Calculated properties

Formula  Space group  Case  Theory  Remark  Result
Pb5MgTeSe3S2  I4mm  -  DFT (r2SCAN)  -  hole mass (harmonic mean over directions) 0.146 m_e
Cs2UI4Br2  I4/mmm  -  TPSSh  -  calculated band gap 1.7 eV
Hf5Ga2Sb  Fmmm  neutral Ga-site vacancy (V_Ga), periodic cell with 32 atoms  hybrid DFT (HSE06)  -  density of states within about 0.4 eV of the Fermi level 0.729 states/eV per atom
AuSn4Sb3(110)  Pmn2_1  12.0 Å thick layer  hybrid DFT (HSE06)  -  ionization potential 4.6 eV
HfNi6Sn  P4/mmm  Ga substituting for Sn, 1 in 4  r2SCAN+SOC  doubtful: the average over energy may be far from the value at the Fermi level itself, and can even change the other way  density of states within about 0.4 eV of the Fermi level 0.640 states/eV per atom
HfZrCTe  P6_3mc  neutral antisite Hf on the Zr sublattice (Hf_Zr), 32-atom host supercell, chemical potentials taken from the elemental phases  DFT (PBEsol)  -  formation energy 0.2 eV
Y2RuNi3P4  P-4m2  S replacing P (S_P) (site 2 of 3), site fraction 1/16  hybrid DFT (HSE06)  -  substitution energy 0.7 eV
ScZr2Zn6(10-10)  P6/mmm  19.2 Å thick layer  DFT (LDA)  -  work function 4.6 eV